Simulation summary

GaN (gallium nitride), defect pair of manganese at the gallium position and zinc at the gallium position, charge -1, spin 2, about Cs symmetry, nucleus: Ga with 4 N at 1.92 to 1.96 Å, 3.16 Å from the atom with the most spin, mean of 2 alike / PBEsol on HSE06 geometries / e²qQ/h for ⁶⁹Ga: -10.3 MHz / net unpaired spin inside the atomic Voronoi polyhedron: 0.011 electrons
beta-gallium oxide (C2/m), defect pair of magnesium at the gallium position and zinc at the gallium position, charge -1, spin 1/2, on the Ga site with 4 O at a mean 1.84 Å and the Ga site with 6 O at a mean 2.00 Å, about C1 symmetry, nucleus: Ga with 4 O at 1.81 to 1.88 Å, 1.88 Å from the atom with the most spin / r²SCAN on HSE06 geometries / e²qQ/h for ⁶⁹Ga: 21.9 MHz / net unpaired spin inside the atomic Voronoi polyhedron: -0.006 electrons